Calculations on BaSrUNiO6 in F-43m, cubic with DFT-r2SCAN yield a formation enthalpy of -2.92 eV/atom.